Simulation summary

## Y<sub>3</sub>Co<sub>2</sub>Zn (No. 123), (110)-oriented surface, 9.4-Å-thick slab
DFT (LDA) results
work function φ: 2.90 eV

## Nb<sub>2</sub>Mn<sub>3</sub>Ir (No. 194)
DFT (r2SCAN) results
computed electronic gap between occupied and empty levels: 0.000 eV

## B20 NiSi (P213), Bi substituting for Ni, 1 in 16
BEEF-vdW results
remark: doubtful: it includes the strain energy of another functional's geometry
energy of substitution: 5.43 eV

## In4S2SeTe3 (Imm2)
DFT (r2SCAN) results
density of states within about 0.4 eV of the Fermi energy: 0.337 states/eV per atom

## MgZnSn<sub>2</sub>As<sub>4</sub> (No. 82), bismuth substituting for magnesium, 1 of 5 replaced
hybrid DFT (HSE06) results
energy of substitution: 2.90 eV

## Ba<sub>3</sub>Sc<sub>2</sub>WO<sub>9</sub> (No. 164), neutral vacancy on the scandium sublattice, 30-atom supercell
DFT (LDA) results
net μ<sub>spin</sub> per cell: 2.941 μ_B
largest on-site spin moment: 0.751 μ_B

## Sc<sub>2</sub>TiPt<sub>9</sub> (No. 123), neutral vacancy on the platinum sublattice (site 2 of 4), 24-atom supercell
DFT-PBEsol results
density of states within about 0.4 eV of the Fermi energy: 0.482 states/eV per atom

## ferroelectric lithium metaniobate (No. 161), silicon substituting for lithium, 25% Si doping
MS-B86bl results
net μ<sub>spin</sub> per cell: 3.001 μ_B
largest on-site spin moment: 1.004 μ_B

## MnRuCoGa (No. 216), aluminum substituting for gallium, 1 of 8 replaced
DFT (r2SCAN) results
density of states within about 0.4 eV of the Fermi energy: 0.814 states/eV per atom
near-E<sub>F</sub> spin polarization: 58.14 %
net μ<sub>spin</sub> per cell: 25.98 μ_B
largest on-site spin moment: 3.216 μ_B

## Hf<sub>3</sub>Zr<sub>2</sub>N<sub>4</sub> (No. 12), (110)-oriented surface, 12.1-Å-thick slab
hybrid DFT (HSE06) results
density of states within about 0.2 eV of the Fermi energy: 0.350 states/eV per atom

## MgCoAs (No. 62), (010)-oriented surface, 5.9-Å-thick slab
hybrid DFT (HSE06) results
computed band gap: 0.00 eV

## Ga<sub>2</sub>AlAsTe<sub>3</sub> (No. 8), (010)-oriented surface, 4.1-Å-thick slab
hybrid DFT (HSE06) results
surface energy: 0.29 J/m²